Simulation summary

At the r2SCAN+rVV10 level, monoclinic Ca2CdSnCl8 [P2/m, monoclinic] shows an EFG Vzz (Sn) of 2.77 ×10²¹ V/m² and a tin electric field gradient (EFG) asymmetry parameter of 0.60.
At the DFT (r2SCAN) level, tetragonal UMnAsN [P4/nmm, tetragonal] shows an EFG Vzz (Mn) of 1.85 ×10²¹ V/m², a manganese electric field gradient (EFG) asymmetry parameter of 0.46, an absolute value of eQV_zz/h at the manganese nucleus of 14.7 MHz, a highest NQR transition frequency for Mn of 4.26 MHz, an EFG Vzz (As) of -1.16 ×10²¹ V/m² and an arsenic electric field gradient (EFG) asymmetry parameter of 0.06.
According to DFT (r2SCAN), monoclinic Er2Mo2C3 [C2/m, monoclinic] has an EFG Vzz (Mo) of -9.08 ×10²¹ V/m², a molybdenum electric field gradient (EFG) asymmetry parameter of 0.20, an absolute value of eQV_zz/h at the molybdenum nucleus of 4.83 MHz and a highest NQR transition frequency for Mo of 1.44 MHz.
At the r2SCAN+rVV10 level, SrFeZnP [P4/nmm] shows an EFG Vzz (Sr) of -5.99 ×10²¹ V/m², a strontium electric field gradient (EFG) asymmetry parameter of 0.10, an absolute value of eQV_zz/h at the strontium nucleus of 44.2 MHz, a highest NQR transition frequency for Sr of 7.36 MHz, an EFG Vzz (Fe) of -0.81 ×10²¹ V/m² and an iron electric field gradient (EFG) asymmetry parameter of 0.94.